rutile (titanium dioxide), substitutional Ru impurity at the Ti site (Ru_Ti), charge 0, spin 1, about D2h symmetry, nucleus: Ti with 6 O at 1.91 to 1.99 Å, 2.93 Å from the atom with the most spin, mean of 2 alike; PBEsol on HSE06 geometries (remark: not checked against measurements; the sign means little, as η is near 1); quadrupole coupling constant eQV_zz/h for titanium-47: -12.1 MHz
amorphous indium gallium zinc oxide with an atomic ratio of In:Ga:Zn = 2:1:1, O atom (bonded to 3 In; 2.97 Å from the defect) at an O vacancy (charge +2; the missing O was bonded to 2 In, 1 Ga and 1 Zn; nearest metals In at 2.1 Å, Ga at 2.4 Å, In at 2.7 Å, Zn at 2.7 Å and In at 3.5 Å); DFT-r2SCAN (remark: not checked against measurements; a learned potential made the glass; without the cell's charged background, about 0.2 eV higher per unit of positive charge; with the core hole its sign may differ); O 1s binding energy shift in the initial-state approximation, relative to the O mean in the pristine film: -0.47 eV; O 1s binding energy shift in the initial-state approximation, relative to the same atom without the defect: -0.05 eV
cubic carbon (C) (space group Fd3̄m, #227), substitutional Re impurity (Re_C), net spin moment: 1 μB for charge 0, 0 μB for charge -1; DFT-r2SCAN (remark: this method missed its lab check); E(-/0) - E_VBM: 2.66 eV; E_CBM - E(-/0): 1.69 eV
aqueous-phase attack of the OH⁻ ion that cleaves the Si–N bond of Si(OH)₃-NHSiH₃ (a cluster representing silicon nitride), with 2 extra explicit water molecules and 1 M etchant, via an associative route; DLPNO-CCSD(T)/CBS//B3LYP-D4 plus ωB97M-V/SMD solvation (remark: this method missed its lab check; ωB97M-V's Si-N barriers are far below those from measured etch rates); ΔG‡ at 25 °C (maximum rise in G from the reactants or any prior minimum): 56.9 kJ/mol; common logarithm of the transition-state theory (TST) rate per bond per second in 1 molar etchant at 25 °C: 2.8
ScF3(100) at its fivefold site, reaction Sc(PEt3)* + PEt3(g) → Sc(PEt3)2* at a top Sc atom (originally bonded to 5 F), 1.62 nm² cell; HSE06-D3(BJ)//r²SCAN+rVV10 (remark: not checked against measurements; a state may be metastable; includes a rearrangement of the surface); reaction energy for uptake of the ligand: 0.80 eV
diamond cubic Si (space group Fd-3m), Ga on Si's site next to Te on Si's site, in its lowest form at each charge; DFT-HSE06 (remark: a charge isn't stable at this strain); Ev-referenced +1/0 charge-state transition energy at -2% biaxial strain in the (001) plane, most favourable orientation: 0.918 eV; Ev-referenced +1/0 charge-state transition energy at +2% biaxial strain in the (001) plane, most favourable orientation: 0.880 eV
amorphous In-Zn-O with In:Zn = 2:1, O atom (neighbours In at 2.00 Å (which has 4 O), In at 2.12 Å (6 O), In at 2.16 Å (6 O); 2.0 Å from the defect) at an O vacancy (charge +2; the missing O was bonded to 3 In and 1 Zn; nearest metals In at 2.0 Å, Zn at 2.4 Å, In at 2.5 Å, In at 2.6 Å and Zn at 3.2 Å); LAK on r²SCAN geometries (remark: such values missed their lab check; a learned potential made the glass); ¹⁷O quadrupolar coupling constant C_Q: 4.90 MHz; EFG tensor asymmetry: 0.86
Cu3Al (space group Pmmn), free-standing 0.64 nm thick (010) film, with the a axis shorter than b, 5 atomic layers, both faces Al/Cu-terminated; PBEsol on rescaled r²SCAN geometries; density of states at the Fermi level: 0.485 states/(eV atom)
first intermediate formed when HF₂⁻ cleaves the Si-Si bond of SiH₂(SiH₃)-SiH₃ (a cluster model of silicon) in aqueous solution, 2 further explicit waters, etchant at 1 mol/L, associative path; at this point: adduct; ωB97M-V/SMD//B3LYP-D4; bond order (Wiberg) of the Si–Si linkage to the departing fragment: 0.98; IAO charge on the central Si atom: 0.40 e; IAO charge on the leaving Si: 0.35 e; bond order (Wiberg) of the new Si–F linkage: 0.24
bare SnO₂(110) in the rutile structure, ordered monolayer of the alcohol C10H5F17O (R-OH → RO* + H*, R = 1H,1H,2H,2H-perfluorodecyl, H* on a surface anion), 2-molecule cell, 1.86 molecules/nm²; rev-vdW-DF2 (remark: not checked against measurements; sensitive to the slab's thickness); grafting energy per molecule from the vapour onto the ungrafted surface (favourable when negative): -2.52 eV; grafting energy per unit area from the vapour onto the ungrafted surface (negative = favourable): -4.7 eV/nm²
CaMgSi₂O₆ in the amorphous state, reaction Mg-O + HF → Mg-F + H-O of one molecule with one Mg-O bond, at one 1.9 Å bond selected for a low transition-state energy, attacked Mg coordinated by 4 O, leaving O by 1 Si and 1 Mg, Mg–O–Si angle 141°; r²SCAN on r²SCAN+rVV10 geometries (remark: the same calculation in r2SCAN+rVV10 missed its lab check on reaction energies; a learned potential made the glass; other bonds change too; the search is unsure in glasses with a metal; the molecule falls apart with no barrier; the attacked bond doesn't fully break); ΔEr with respect to the isolated gas molecule and the empty glass host (exothermic if < 0): -1.06 eV
monoclinic HfO2 (space group P21/c), Nb on Hf's site next to Zr on Hf's site, charge -1, spin 1, about C1 symmetry, nucleus: Nb with 7 O at 2.11 to 2.28 Å, part of the defect and with the most spin; DFT-HSE06 (remark: transition-metal guests' couplings missed their lab check; the orbital term is left out, and may be large); axial part (A∥ − A_iso)/2 of the niobium-93 hyperfine tensor: 26.0 MHz
excess helium atom in a-W₂N, in one cell, at the highest saddle of the easiest endless path, with nearby atoms W 1.85, W 2.04, N 2.27 Å away; DFT-r2SCAN (remark: a learned potential made the glass; no mode is imaginary here, as the unstable one also moves the host); He vibrational frequency (frozen host, lowest of three modes): 291 cm-1; second-highest of the three vibrational frequencies of He in the frozen host: 397 cm-1; helium vibrational wavenumber in the fixed host (highest of three modes): 821 cm-1
substitutional Zr on an Al site near the amorphous ZrO₂/amorphous Al₂O₃ interface, site in the amorphous Al₂O₃ film, 0.8 Å off interface 1, CN = 5 (O); DFT-HSE06 (remark: one site in one model); total spin magnetization in charge state 0: 1 Bohr magnetons; shortest bond distance from the Zr atom, to a neighbouring O, charge state 0: 1.959 Å; IAO atomic charge of Zr for the defect in charge state 0: 1.42 e; Hirshfeld spin on the main spin-bearing atom, Zr, q = 0: 0.46 Bohr magnetons
monoclinic Al₇BN₈ (space group Cm, #8), interstitial Co (Coᵢ), atomically ordered alloy; DD-RSH-CAM (remark: a lower state may be missing; less sure for a partly filled d or f shell; this method missed its lab check); E(+/2+) - E_VBM: 2.00 eV; E_CBM - E(+/2+): 3.90 eV; E(0/+) - E_VBM: 4.06 eV; E_CBM - E(0/+): 1.83 eV
A-type lanthanum oxide, substitutional Mn impurity at the La site (Mn_La), charge -1, spin 5/2, about C3v symmetry, nucleus: O with 1 Mn at 2.15 Å and 3 La at 2.33 Å, 2.15 Å from the atom with the most spin; PBEsol on HSE06 geometries; ¹⁷O isotropic hyperfine coupling constant: -7.24 MHz; anisotropic ¹⁷O hyperfine coupling constant b (A∥ = a + 2b): -1.19 MHz; oxygen-17 quadrupole coupling constant (QCC): -2.03 MHz; spin-up minus spin-down electron count in the atom's Voronoi cell: 0.098 electrons
amorphous In-Ga oxide (In:Ga = 1:1), In atom (bonded to 5 O; to 6 O without the defect; 4.00 Å from the defect) at an O vacancy (charge +2; the missing O was bonded to 2 In and 2 Ga; nearest metals Ga at 2.0 Å, Ga at 2.1 Å, In at 2.4 Å, In at 2.5 Å and Ga at 3.2 Å); DFT-r2SCAN (remark: such values missed their lab check, which had only other elements; a learned potential made the glass); ¹¹⁵In NMR quadrupolar coupling parameter C_Q: -295 MHz; EFG tensor asymmetry: 0.54
amorphous Ga-Zn-O with Ga:Zn = 1:5, O atom (bonded to 1 Ga and 3 Zn; 3.08 Å from the defect) at an O vacancy (charge 0; the missing O was bonded to 4 Zn; nearest metals Zn at 1.5 Å, Zn at 1.8 Å, Zn at 1.9 Å, Zn at 2.5 Å and Zn at 3.3 Å); DFT-r2SCAN (remark: such values missed their lab check; a learned potential made the glass); ¹⁷O quadrupolar coupling constant C_Q: -3.04 MHz; EFG tensor asymmetry: 0.11
monoclinic ZrO2 (space group P21/c), Pd on Zr's site, net spin 0 μB at charge -2 and 1 μB at charge -3; DFT-r2SCAN (remark: such barriers missed their lab check, and real ones can be far lower); classical electron-capture energy barrier from the crossing of the configuration-coordinate curves, initial charge -2: 0.04 eV; Marcus barrier for electron capture in charge state -2: 0.04 eV
AlH2(C5H5)(ads) → AlH(C5H5)(ads) + H(ads) on RuAl(110) with mixed Al/Ru termination; harmonic transition-state theory on optB88-vdW//rev-vdW-DF2 (remark: the same calculation in rev-vdW-DF2 missed its lab check on barriers); log10 of the reactive uptake coefficient per gas-surface collision at T = 300 °C: 0.0
MgF2 (space group P42/mnm), rutile-type structure, in shear on (010) along [001], other stresses relaxed; HSE06 on r²SCAN geometries (remark: on a coarse k-mesh that may miss the band edges); energy gap Eg at the strain of maximum r2SCAN stress: 8.47 eV
OC(O)CC(O)O* fragmentation step giving CC(O)O* + CO₂* on an Ir(100) slab; RPBE//rev-vdW-DF2; intrinsic activation energy of the surface step, from the adsorbed reactant: 1.05 eV
InGaZnO₄ in the amorphous state, reaction Ga-O + HCl → Ga-Cl + H-O of one molecule with one Ga-O bond, one representative 1.87 Å bond, the attacked gallium having 5 O neighbours and the leaving O having 1 Ga, 2 Zn and 1 In neighbours at 103°, 106° and 131° from the bond; PBE0-D3(BJ) on r²SCAN+rVV10 geometries (remark: a learned potential made the glass; the molecule falls apart with no barrier; the attacked bond doesn't fully break); theoretical product-state energy gap of the cell at the Gamma point: 3.03 eV
reaction ZrHCpCl2* + H* → ZrCpCl2* + H2* on Al-terminated D023-ZrAl3(110); RPBE//rev-vdW-DF2 (remark: this method puts whole depositions too far uphill); reaction energy at infinite separation of the adsorbed species: 0.51 eV